Relaxed structures from a DFT study of the etch step (*Si)Si(OH)3 + H2O(g) + H2O(g) → *SiH + H2O(g) + Si(OH)4(g) (H2O breaking the last Si-Si back bond, with a second H2O as the proton's relay; once the site has reacted with 2 H2O) on Si(100)-(2×1), with one H on each dimer atom

They can include metastable forms and reference structures, such as a clean host or a free molecule. Learned potentials proposed many of the starting structures, and made any amorphous part.

A slab (H32O5Si56), relaxed in r2SCAN+rVV10 with the first 32 atoms held:
93
Lattice="10.8715 0 0 0 10.8715 0 0 0 27.5" pbc="T T F"
H 0.806 0.806 6.005
H 6.239 0.804 6
H 1.912 1.912 6.005
H 7.35 1.914 6
H 3.524 3.524 6.005
H 8.957 3.522 6
H 4.63 4.63 6.005
H 10.068 4.632 6
H 0.804 6.239 6
H 6.242 6.242 6.005
H 7.348 7.348 6.005
H 1.914 7.35 6
H 3.522 8.957 6
H 8.959 8.959 6.005
H 4.632 10.068 6
H 10.066 10.066 6.005
Si 0 0 6.928
Si 5.436 0 6.928
Si 2.718 2.718 6.928
Si 8.154 2.718 6.928
Si 0 5.436 6.928
Si 5.436 5.436 6.928
Si 2.718 8.154 6.928
Si 8.154 8.154 6.928
Si 4.077 1.359 8.287
Si 9.513 1.359 8.287
Si 1.359 4.077 8.287
Si 6.795 4.077 8.287
Si 4.077 6.795 8.287
Si 9.513 6.795 8.287
Si 1.359 9.513 8.287
Si 6.795 9.513 8.287
Si 8.13 0.021 9.641
Si 0.002 2.732 9.648
Si 5.448 2.692 9.646
Si 8.179 5.412 9.617
Si 2.691 5.459 9.647
Si 0.025 8.122 9.642
Si 5.413 8.17 9.64
Si 2.729 0.006 9.666
Si 4.081 4.09 10.928
Si 6.824 6.796 10.897
Si 9.525 9.517 10.908
Si 1.401 1.426 11.004
Si 9.507 4.071 11.032
Si 6.778 1.347 11.076
Si 1.343 6.776 11.092
Si 4.05 9.489 11.065
Si 5.484 5.424 12.203
Si 8.154 8.165 12.226
Si 0.021 10.864 12.226
Si 8.174 2.713 12.427
Si 2.757 2.834 12.381
Si 10.809 5.422 12.463
Si 2.706 8.13 12.487
Si 5.401 10.842 12.456
Si 9.532 1.226 13.674
Si 6.778 4.141 13.687
Si 4.214 6.718 13.654
Si 9.418 6.878 13.723
Si 6.829 9.414 13.708
Si 1.268 9.56 13.735
Si 4.019 1.405 13.755
Si 1.291 4.039 13.826
H 3.602 5.582 14.394
Si 2.186 0.489 14.939
Si 0.42 2.125 14.9
Si 7.65 5.937 14.947
Si 5.936 7.626 14.948
Si 10.327 8.669 14.946
Si 8.608 10.342 14.912
Si 5.498 2.707 15.029
O 1.887 6.856 15.589
H 6.432 1.811 15.773
Si 1.574 5.285 15.812
H 4.795 3.493 16.086
H 0.03 2.438 16.316
H 8.015 5.547 16.34
H 5.531 8.01 16.332
H 8.248 10.751 16.302
H 2.536 0.153 16.357
H 2.089 7.436 16.378
H 10.615 8.364 16.373
O 0.06 5.266 16.508
H 3.419 4.328 16.688
H 10.574 4.387 16.675
O 2.513 4.547 16.931
H 2.099 9.27 17.551
O 2.288 8.342 17.718
H 0.001 6.39 17.991
H 1.513 7.987 18.21
O 0.172 6.987 18.744
H 0.433 6.404 19.462

A slab (H32O5Si56), relaxed in r2SCAN+rVV10 with the first 32 atoms held:
93
Lattice="10.8715 0 0 0 10.8715 0 0 0 27.5" pbc="T T F"
H 0.806 0.806 6.005
H 6.239 0.804 6
H 1.912 1.912 6.005
H 7.35 1.914 6
H 3.524 3.524 6.005
H 8.957 3.522 6
H 4.63 4.63 6.005
H 10.068 4.632 6
H 0.804 6.239 6
H 6.242 6.242 6.005
H 7.348 7.348 6.005
H 1.914 7.35 6
H 3.522 8.957 6
H 8.959 8.959 6.005
H 4.632 10.068 6
H 10.066 10.066 6.005
Si 0 0 6.928
Si 5.436 0 6.928
Si 2.718 2.718 6.928
Si 8.154 2.718 6.928
Si 0 5.436 6.928
Si 5.436 5.436 6.928
Si 2.718 8.154 6.928
Si 8.154 8.154 6.928
Si 4.077 1.359 8.287
Si 9.513 1.359 8.287
Si 1.359 4.077 8.287
Si 6.795 4.077 8.287
Si 4.077 6.795 8.287
Si 9.513 6.795 8.287
Si 1.359 9.513 8.287
Si 6.795 9.513 8.287
Si 8.13 0.022 9.641
Si 0 2.734 9.65
Si 5.449 2.692 9.646
Si 8.179 5.412 9.617
Si 2.691 5.458 9.647
Si 0.025 8.122 9.642
Si 5.413 8.17 9.639
Si 2.728 0.007 9.666
Si 4.084 4.091 10.928
Si 6.826 6.797 10.897
Si 9.526 9.519 10.907
Si 1.4 1.428 11.004
Si 9.502 4.069 11.035
Si 6.78 1.347 11.077
Si 1.341 6.772 11.091
Si 4.05 9.49 11.062
Si 5.489 5.422 12.202
Si 8.158 8.165 12.226
Si 0.018 10.869 12.227
Si 8.173 2.71 12.438
Si 2.762 2.832 12.38
Si 10.806 5.418 12.464
Si 2.704 8.128 12.481
Si 5.402 10.842 12.453
Si 4.213 6.717 13.646
Si 9.54 1.23 13.685
Si 6.775 4.141 13.695
Si 9.417 6.876 13.728
Si 6.829 9.415 13.703
Si 1.269 9.561 13.726
Si 4.019 1.399 13.753
Si 1.281 4.017 13.822
H 3.608 5.577 14.388
Si 2.184 0.485 14.933
Si 0.42 2.122 14.934
Si 7.646 5.94 14.95
Si 5.934 7.627 14.94
Si 10.327 8.674 14.942
Si 8.604 10.345 14.911
Si 5.461 2.733 15.037
O 1.873 6.903 15.498
H 6.37 1.871 15.848
Si 1.512 5.337 15.753
H 4.695 3.542 16.033
H 2.543 0.129 16.344
H 0.055 2.427 16.345
H 8 5.565 16.35
H 2.18 7.458 16.261
H 5.528 8.014 16.324
H 8.238 10.749 16.302
O 10.862 5.201 16.354
H 10.625 8.37 16.373
H 3.408 4.591 16.75
O 2.478 4.727 16.964
H 10.651 5.774 17.099
O 2.602 8.326 17.627
H 2.175 9.188 17.596
H 2.121 7.797 18.292
H 1.854 5.578 18.47
O 1.345 6.268 18.94
H 1.282 5.982 19.854

A slab (H32O5Si56), relaxed in r2SCAN+rVV10 with the first 32 atoms held:
93
Lattice="10.8715 0 0 0 10.8715 0 0 0 27.5" pbc="T T F"
H 0.806 0.806 6.005
H 6.239 0.804 6
H 1.912 1.912 6.005
H 7.35 1.914 6
H 3.524 3.524 6.005
H 8.957 3.522 6
H 4.63 4.63 6.005
H 10.068 4.632 6
H 0.804 6.239 6
H 6.242 6.242 6.005
H 7.348 7.348 6.005
H 1.914 7.35 6
H 3.522 8.957 6
H 8.959 8.959 6.005
H 4.632 10.068 6
H 10.066 10.066 6.005
Si 0 0 6.928
Si 5.436 0 6.928
Si 2.718 2.718 6.928
Si 8.154 2.718 6.928
Si 0 5.436 6.928
Si 5.436 5.436 6.928
Si 2.718 8.154 6.928
Si 8.154 8.154 6.928
Si 4.077 1.359 8.287
Si 9.513 1.359 8.287
Si 1.359 4.077 8.287
Si 6.795 4.077 8.287
Si 4.077 6.795 8.287
Si 9.513 6.795 8.287
Si 1.359 9.513 8.287
Si 6.795 9.513 8.287
Si 8.13 0.021 9.641
Si 0.002 2.732 9.649
Si 5.449 2.692 9.646
Si 8.179 5.412 9.617
Si 2.691 5.459 9.647
Si 0.024 8.123 9.642
Si 5.413 8.17 9.639
Si 2.729 0.006 9.666
Si 4.082 4.09 10.927
Si 6.824 6.797 10.898
Si 9.525 9.517 10.909
Si 1.4 1.425 11.004
Si 9.507 4.071 11.032
Si 6.778 1.346 11.076
Si 1.343 6.776 11.092
Si 4.05 9.489 11.064
Si 5.483 5.425 12.202
Si 8.154 8.164 12.227
Si 0.021 10.864 12.228
Si 8.175 2.711 12.429
Si 2.759 2.833 12.379
Si 10.808 5.422 12.463
Si 2.704 8.132 12.487
Si 5.4 10.842 12.456
Si 9.536 1.228 13.677
Si 6.779 4.143 13.685
Si 4.212 6.72 13.653
Si 9.418 6.877 13.726
Si 6.828 9.414 13.708
Si 1.271 9.564 13.736
Si 4.012 1.399 13.755
Si 1.289 4.034 13.823
H 3.597 5.584 14.39
Si 0.427 2.122 14.907
Si 7.65 5.936 14.948
Si 5.936 7.624 14.946
Si 10.328 8.67 14.945
Si 8.609 10.343 14.911
Si 2.19 0.481 14.954
Si 5.493 2.707 15.02
O 1.895 6.868 15.582
H 6.418 1.823 15.789
Si 1.544 5.301 15.796
H 4.788 3.505 16.073
H 0.036 2.441 16.32
H 8.012 5.546 16.342
H 5.532 8.008 16.331
H 8.246 10.751 16.301
H 2.538 0.129 16.362
H 1.987 7.435 16.398
H 10.609 8.354 16.372
H 3.372 4.199 16.55
O 0.064 5.293 16.511
H 10.6 4.433 16.779
O 2.545 4.562 16.897
O 2.212 8.264 17.803
H 1.371 8.62 18.101
H 2.434 7.544 18.437
H 2.74 5.405 18.506
O 2.766 6.041 19.246
H 3.63 5.935 19.651

A slab (H32O5Si56), relaxed in r2SCAN+rVV10 with the first 32 atoms held:
93
Lattice="10.8715 0 0 0 10.8715 0 0 0 27.5" pbc="T T F"
H 0.806 0.806 6.005
H 6.239 0.804 6
H 1.912 1.912 6.005
H 7.35 1.914 6
H 3.524 3.524 6.005
H 8.957 3.522 6
H 4.63 4.63 6.005
H 10.068 4.632 6
H 0.804 6.239 6
H 6.242 6.242 6.005
H 7.348 7.348 6.005
H 1.914 7.35 6
H 3.522 8.957 6
H 8.959 8.959 6.005
H 4.632 10.068 6
H 10.066 10.066 6.005
Si 0 0 6.928
Si 5.436 0 6.928
Si 2.718 2.718 6.928
Si 8.154 2.718 6.928
Si 0 5.436 6.928
Si 5.436 5.436 6.928
Si 2.718 8.154 6.928
Si 8.154 8.154 6.928
Si 4.077 1.359 8.287
Si 9.513 1.359 8.287
Si 1.359 4.077 8.287
Si 6.795 4.077 8.287
Si 4.077 6.795 8.287
Si 9.513 6.795 8.287
Si 1.359 9.513 8.287
Si 6.795 9.513 8.287
Si 8.131 0.021 9.64
Si 5.449 2.693 9.644
Si 8.177 5.413 9.619
Si 2.69 5.459 9.646
Si 0.026 8.121 9.641
Si 5.414 8.169 9.64
Si 2.728 0.006 9.666
Si 0 2.733 9.65
Si 4.083 4.091 10.926
Si 6.823 6.795 10.903
Si 9.528 9.517 10.905
Si 1.401 1.426 11.005
Si 9.504 4.071 11.035
Si 6.78 1.349 11.074
Si 1.341 6.774 11.092
Si 4.05 9.49 11.063
Si 5.478 5.424 12.209
Si 8.164 8.161 12.225
Si 0.022 10.862 12.227
Si 8.169 2.715 12.435
Si 2.766 2.829 12.377
Si 5.404 10.845 12.449
Si 10.806 5.42 12.466
Si 2.702 8.133 12.483
Si 9.53 1.224 13.676
Si 6.764 4.137 13.696
Si 4.203 6.722 13.655
Si 9.423 6.88 13.735
Si 6.84 9.424 13.692
Si 1.267 9.558 13.736
Si 4.027 1.402 13.752
Si 1.298 4.032 13.818
H 3.584 5.61 14.419
Si 2.204 0.473 14.939
Si 0.438 2.109 14.885
Si 7.639 5.942 14.939
Si 5.938 7.642 14.922
Si 8.612 10.339 14.916
Si 5.461 2.729 15.05
Si 10.335 8.668 14.963
O 1.863 6.84 15.659
H 6.391 1.852 15.821
Si 1.48 5.283 15.808
H 4.695 3.53 16.046
H 0.069 2.434 16.308
H 7.976 5.566 16.346
H 5.558 8.048 16.308
H 8.236 10.753 16.301
H 2.541 0.137 16.355
O 10.813 5.265 16.395
H 2.189 7.369 16.44
H 10.63 8.367 16.39
H 10.395 4.408 16.513
O 2.518 4.616 16.922
H 2.453 3.669 17.071
H 5.352 6.081 17.645
H 3.948 5.438 17.686
O 2.913 8.166 17.661
H 3.579 7.495 17.946
O 4.534 6.065 18.15
H 2.355 8.328 18.426

A slab (H32O5Si56), relaxed in r2SCAN+rVV10 with the first 32 atoms held:
93
Lattice="10.8715 0 0 0 10.8715 0 0 0 27.5" pbc="T T F"
H 0.806 0.806 6.005
H 6.239 0.804 6
H 1.912 1.912 6.005
H 7.35 1.914 6
H 3.524 3.524 6.005
H 8.957 3.522 6
H 4.63 4.63 6.005
H 10.068 4.632 6
H 0.804 6.239 6
H 6.242 6.242 6.005
H 7.348 7.348 6.005
H 1.914 7.35 6
H 3.522 8.957 6
H 8.959 8.959 6.005
H 4.632 10.068 6
H 10.066 10.066 6.005
Si 0 0 6.928
Si 5.436 0 6.928
Si 2.718 2.718 6.928
Si 8.154 2.718 6.928
Si 0 5.436 6.928
Si 5.436 5.436 6.928
Si 2.718 8.154 6.928
Si 8.154 8.154 6.928
Si 4.077 1.359 8.287
Si 9.513 1.359 8.287
Si 1.359 4.077 8.287
Si 6.795 4.077 8.287
Si 4.077 6.795 8.287
Si 9.513 6.795 8.287
Si 1.359 9.513 8.287
Si 6.795 9.513 8.287
Si 8.13 0.022 9.64
Si 0.002 2.732 9.648
Si 5.448 2.693 9.646
Si 8.178 5.413 9.618
Si 2.692 5.458 9.647
Si 0.025 8.122 9.642
Si 5.413 8.17 9.64
Si 2.728 0.007 9.666
Si 4.08 4.089 10.931
Si 6.82 6.795 10.9
Si 9.525 9.517 10.906
Si 1.401 1.427 11.004
Si 9.509 4.072 11.031
Si 6.779 1.347 11.076
Si 1.343 6.775 11.092
Si 4.051 9.491 11.064
Si 5.48 5.422 12.209
Si 8.153 8.165 12.223
Si 0.023 10.862 12.224
Si 8.177 2.713 12.427
Si 2.758 2.833 12.384
Si 10.811 5.42 12.464
Si 2.705 8.133 12.485
Si 5.399 10.846 12.455
Si 9.538 1.228 13.672
Si 6.78 4.139 13.689
Si 4.21 6.723 13.657
Si 9.421 6.88 13.719
Si 6.83 9.419 13.703
Si 1.275 9.566 13.733
Si 4.015 1.402 13.759
Si 1.289 4.036 13.83
H 3.583 5.605 14.41
Si 0.43 2.114 14.904
Si 7.653 5.94 14.943
Si 5.939 7.629 14.941
Si 10.331 8.673 14.936
Si 8.611 10.343 14.905
Si 2.196 0.478 14.958
Si 5.508 2.695 15.028
O 1.869 6.843 15.652
H 6.449 1.795 15.758
Si 1.573 5.258 15.83
H 4.826 3.479 16.102
H 0.028 2.42 16.317
H 8.018 5.56 16.34
H 5.543 8.014 16.329
H 8.25 10.748 16.297
H 2.541 0.121 16.364
H 10.612 8.367 16.362
O 0.066 5.199 16.538
H 1.962 7.365 16.497
H 3.414 4.224 16.63
H 10.631 4.306 16.737
O 2.539 4.508 16.918
H 10.534 6.315 17.92
O 1.981 8.122 17.966
H 1.147 7.774 18.359
H 9.742 7.487 18.526
H 2.688 7.804 18.535
O 10.517 6.937 18.673

A slab (H32O5Si56), relaxed in r2SCAN+rVV10 with the first 32 atoms held:
93
Lattice="10.8715 0 0 0 10.8715 0 0 0 27.5" pbc="T T F"
H 0.806 0.806 6.005
H 6.239 0.804 6
H 1.912 1.912 6.005
H 7.35 1.914 6
H 3.524 3.524 6.005
H 8.957 3.522 6
H 4.63 4.63 6.005
H 10.068 4.632 6
H 0.804 6.239 6
H 6.242 6.242 6.005
H 7.348 7.348 6.005
H 1.914 7.35 6
H 3.522 8.957 6
H 8.959 8.959 6.005
H 4.632 10.068 6
H 10.066 10.066 6.005
Si 0 0 6.928
Si 5.436 0 6.928
Si 2.718 2.718 6.928
Si 8.154 2.718 6.928
Si 0 5.436 6.928
Si 5.436 5.436 6.928
Si 2.718 8.154 6.928
Si 8.154 8.154 6.928
Si 4.077 1.359 8.287
Si 9.513 1.359 8.287
Si 1.359 4.077 8.287
Si 6.795 4.077 8.287
Si 4.077 6.795 8.287
Si 9.513 6.795 8.287
Si 1.359 9.513 8.287
Si 6.795 9.513 8.287
Si 8.13 0.021 9.641
Si 0.002 2.732 9.649
Si 5.449 2.692 9.645
Si 8.179 5.412 9.618
Si 2.691 5.459 9.647
Si 0.025 8.122 9.642
Si 5.413 8.17 9.64
Si 2.728 0.006 9.666
Si 4.081 4.09 10.927
Si 6.823 6.796 10.898
Si 9.525 9.517 10.908
Si 1.4 1.425 11.004
Si 9.508 4.072 11.032
Si 6.779 1.347 11.076
Si 1.343 6.776 11.093
Si 4.05 9.49 11.064
Si 5.483 5.422 12.204
Si 8.154 8.165 12.226
Si 0.023 10.862 12.228
Si 8.176 2.712 12.428
Si 2.76 2.831 12.378
Si 10.809 5.422 12.464
Si 2.702 8.135 12.487
Si 5.4 10.844 12.456
Si 9.535 1.226 13.676
Si 6.778 4.14 13.686
Si 4.212 6.722 13.651
Si 9.421 6.882 13.724
Si 6.832 9.42 13.706
Si 1.27 9.564 13.74
Si 4.013 1.401 13.756
Si 1.292 4.032 13.821
H 3.598 5.595 14.403
Si 0.429 2.117 14.901
Si 7.652 5.937 14.943
Si 5.94 7.626 14.938
Si 8.611 10.342 14.914
Si 2.194 0.479 14.958
Si 5.495 2.705 15.024
Si 10.33 8.67 14.951
O 1.857 6.867 15.577
H 6.426 1.816 15.78
Si 1.575 5.286 15.799
H 4.792 3.498 16.078
H 0.031 2.441 16.313
H 8.013 5.553 16.34
H 5.537 8.007 16.326
H 8.246 10.75 16.303
H 2.543 0.131 16.365
H 2.016 7.435 16.38
H 10.604 8.36 16.378
O 0.065 5.241 16.506
H 3.416 4.288 16.638
H 10.594 4.352 16.652
O 2.544 4.588 16.921
O 2.138 8.318 17.767
H 10.799 6.311 17.979
H 2.954 8.131 18.24
H 1.421 7.878 18.28
O 0.044 6.9 18.75
H 0.163 6.307 19.497
